First-principles data

| compound | system | theory | remark | ΔBE(Hf 4f7/2) vs. the substrate peak [eV] |
|---|---|---|---|---|
| monoclinic HfO2(-111) hydroxylated to 2.3 bridged and 2.3 terminal OH groups/nm² | surface Hf atom (bonded to 6 O, and to Cl of the adsorbate; 1.9 Å below the adsorbate-free surface's top heavy atom) beside intact adsorbed HCl, at a coverage of 0.76/nm² | PBEsol ΔSCF on r2SCAN+rVV10 geometries | its lab check passed, but had no case like this; at best metastable, as a reacted form is lower; less sure for a transition metal in a compound | 0.21 |